Calculated properties

When the Nb2RuPdSn2 (0 0 1) surface (space group I-42d) (outermost layer Nb2Sn2, subsurface RuPd, from the bulk band edges) is calculated with r2SCAN, the E_vac − E_CBM is 3.9 eV.
When the AgHg2BS4 (1 1 0) surface (space group Pmn21) (outermost layer BS, subsurface S, from the bulk band edges) is calculated with r2SCAN, the E_vac − E_CBM is 5.0 eV.
When the (100) surface of K2Nb3O5Cl7 (space group C2/c) (ending in K over 3 Cl, from the bulk band edges) is calculated with HSE06, the E_vac − E_CBM is 4.2 eV.
We ran r²SCAN+rVV10 on the Ag2CdGeTe2Se2 (0 0 1) surface (space group C2) (outermost layer half a layer of Cd, subsurface Te, from the bulk band edges) and found that its E_vac − E_CBM is 4.9 eV.
When the MgZn2Te3 (1 0 1) surface (space group Cc) (outermost layer MgZn2Te3, subsurface MgZn2Te3, from the bulk band edges) is calculated with HSE06, the E_vac − E_CBM is 3.3 eV.
We ran r2SCAN on the (11-22) surface of BaZn(BO3)F (space group P-6) (ending in O over BaZnBF, from the bulk band edges) and found that its E_vac − E_CBM is 1.9 eV.
We ran HSE06 on the CuSiAsS (11-20) surface (space group R3m) (outermost layer CuSiAsS, subsurface CuSiAsS, from the bulk band edges) and found that its E_vac − E_CBM is 4.1 eV.
When the zircon-type HoVO4 (1 0 0) surface (outermost layer O, subsurface HoVO2, from the bulk band edges) is calculated with HSE06 (remark: 4f levels left out), the E_vac − E_CBM is 4.3 eV.
When the layered perovskite Rb2MgF4 (0 0 1) surface (outermost layer RbF, subsurface MgF2, from the bulk band edges) is calculated with r2SCAN, the E_vac − E_CBM is -0.9 eV.
We ran HSE06 on the AgNiF5 (1 0 0) surface (space group C2/c) (outermost layer F, subsurface F and AgNiF, from the bulk band edges) and found that its E_vac − E_CBM is 7.5 eV.
When the HfTeO5 (1 1 -2) surface (space group C2/c) (outermost layer 2 O, subsurface O, from the bulk band edges) is calculated with HSE06, the E_vac − E_CBM is 4.5 eV.
When the thiospinel MnSc2S4 (1 1 1) surface (outermost layer half a layer of Sc, subsurface Mn and 3 S, from the bulk band edges) is calculated with HSE06, the E_vac − E_CBM is 3.3 eV.
When the Cu4TiS4 (0 0 1) surface (space group I-42m) (outermost layer Cu, subsurface 2 S, from the bulk band edges) is calculated with HSE06, the E_vac − E_CBM is 4.4 eV.
When the NaReO4 (1 1 2) surface (space group I41/a) (outermost layer O, subsurface O, O and O, from the bulk band edges) is calculated with r2SCAN, the E_vac − E_CBM is 4.3 eV.
We ran HSE06 on the K2Mn3S4 (1 0 0) surface (space group P2/c) (outermost layer half a layer of K, subsurface 2 S, from the bulk band edges) and found that its E_vac − E_CBM is -0.3 eV.
When the AgS2O6F2 (1 0 0) surface (space group P21/c) (outermost layer O, subsurface SOF, from the bulk band edges) is calculated with HSE06, the E_vac − E_CBM is 7.6 eV.